DFT results

When an O atom (neighbours Ga at 1.81 Å (which has 4 O), Zn at 1.91 Å (4 O), Zn at 1.96 Å (4 O); 2.28 Å from the defect) at an O vacancy (charge +2; the missing O was bonded to 2 Ga and 1 Zn; nearest metals Ga at 2.0 Å, Ga at 2.1 Å, Zn at 2.1 Å, Ga at 2.2 Å and Ga at 3.2 Å) in amorphous Ga-Zn oxide (Ga:Zn = 1:1) is calculated with r2SCAN (remark: such values missed their lab check; a learned potential made the glass; includes a lasting rearrangement of the glass; the sign means little, as η is near 1), the ¹⁷O C_Q is 4.80 MHz and the EFG tensor asymmetry is 0.91.